Simulation summary

[MS0] Ti3GaCN [P-3m1]: N(E) within ~0.4 eV of E_F = 0.387 states/eV per atom
[r²SCAN+SOC] Rb2AgTaS4 [Fddd], (010) facet, 6.8 Å thick layer (remark: doubtful: it includes the strain energy of another functional's geometry): surface energy = 0.2 J/m2
[r²SCAN+D3(BJ)] Mo2SeTe3 [Pm], nanosheet, 3-layer-thick film: N(E) within ~0.2 eV of E_F = 0.226 states/eV per atom
[r²SCAN+rVV10] MnS5F [P1], nanosheet, 1 monolayer: N(E) within ~0.2 eV of E_F = 0.317 states/eV per atom, electron spin polarization in an energy window around E_F = 33.22 %, highest spin magnetic moment among all atomic sites = 3.914 μ_B
[PBEsol] alpha-zirconium monosilicide: E_form = -1.0 eV per atom; vs experiment: formation enthalpy -37 kcal/mol (FeB type, 298 K)
[PET-OMat-S (machine-learned potential)] V4Fe5Al [P4/mmm], (110) facet, 8.0 Å thick layer: surface energy = 2.4 J/m2
[PBEsol] Hf3Zr2TiN6 [P-3m1], C substitutional on N (site 2 of 3), site fraction 1/24: energy of substitution = 1.6 eV
[mTASK] BeAs2 [P21/c], (100) surface, 8.4 Å film: electron affinity χ = 3.1 eV
[MACE-MPA-0 (machine-learned potential)] MgYPd5As2 [P4/mmm]: Voigt–Reuss–Hill shear modulus = 22.34 GPa, VRH Young's modulus = 62.52 GPa, elastic stiffness c11 = 149.1 GPa, elastic stiffness c12 = 56.50 GPa, elastic stiffness c13 = 97.78 GPa, elastic stiffness c33 = 140.1 GPa
[PET-MAD-S 1.6 (machine-learned potential)] Zr3CuAl3Si2 [P-62m]: min. optical phonon freq. at Γ (imag. as negative) = -82.88 cm-1
[HSE06] Ga2Al3Sb2P3 [Cm]: enthalpy of mixing ΔH_mix from the Cm end members Ga2Al3Sb5 and Ga2Al3P5 = 35.98 meV atom⁻¹
[HSE06] Ta6Ru5Rh [C2/m]: N(E) within ~0.4 eV of E_F = 0.460 states/eV per atom
[r²SCAN+SOC] rocksalt indium monoselenide [Fm-3m], (001) facet, 17.4 Å thick layer: N(E) within ~0.2 eV of E_F = 0.414 states/eV per atom
[rVV10] Pb2TiNbO6 [Fm-3m], Bi substitutional on Pb, site fraction 1/8 (remark: doubtful: it includes the strain energy of another functional's geometry): energy of substitution = 2.1 eV
[LDA] Ir2Pt6GeSi7 [Pm]: N(E) within ~0.4 eV of E_F = 0.221 states/eV per atom
[BLYP] BaRu2As2, (101) surface slab, approximately 8 Å thick, indexed in the ordered unit cell, with Bi on the outermost As sites: N(E) within ~0.2 eV of E_F = 0.925 states/eV per atom